compound, space group, system, method, remark, density of states within about 0.2 eV of the Fermi level [states/eV per atom]
Sc-Au-Ag compound ScAu8Ag2, -, "thin (100)-oriented layer, ca. 14 Å thick, in the ordered crystal's own setting", r2SCAN meta-GGA, doubtful, 0.284
zirconium iridium silicide (ZrIr2Si), No. 63, "(0 0 1) face, 10.3 Å thick film", vdW-DF, -, 0.643
Ta4InSe4S4, F-43m, "(001) surface, 10.4 Å film", TM, -, 0.332
Hf2Ni2Au, P4/mbm, "(100) surface, 6.9 Å film", r2SCAN meta-GGA, -, 0.633